1. wurtzite GaN with Be on 12.5% of the cation sites and Ti on 12.5% of the cation sites, stress-free, one quasi-random Ga36Be6Ti6N48 cell, single domain: DFT-HSE06 (remark: the same calculation in r2SCAN+rVV10 missed its lab check) piezoelectric modulus d33 4.0 pm/V, piezoelectric modulus d31 -1.6 pm/V, piezoelectric modulus d15 -1.7 pm/V, effective d33,f of a film clamped by its substrate, along c 2.94 pm/V
2. polar orthorhombic (Pca21) ZrO2 with Sc on 12.5% of the cation sites and Nb on 12.5% of the cation sites, stress-free, one quasi-random Zr24Sc4Nb4O64 cell, single domain, axis 1 the long one and 3 along the polarization as counted from fluorite: DFT (LDA) (remark: not checked against measurements) piezoelectric modulus d33 -3.2 pm/V, piezoelectric modulus d31 -2.0 pm/V, piezoelectric modulus d32 -2.9 pm/V, piezoelectric modulus d15 -3.0 pm/V, piezoelectric modulus d24 9.5 pm/V, effective d33,f of a film clamped by its substrate, along c -4.81 pm/V